Simulation summary

## ZnTi2N [No. 194], +1% (0001) biaxial strain
HSE06 results
volume per atom: 13 Å^3/atom

## β-Ni4Mo, under biaxial strain of +3% in the (001) plane, other dimensions fixed
r2SCAN results
remark: without LO-TO splitting
ω_max(Γ): 230 1/cm

## Zn3TeS2 [No. 24]
PBEsol results
lowest q = 0 optical phonon frequency ν_opt (minus sign if imaginary): 44.42 1/cm

## Sn2AgNi2Pd [No. 65], +0.8% (100) biaxial strain
HSE06 results
volume per atom: 18 Å^3/atom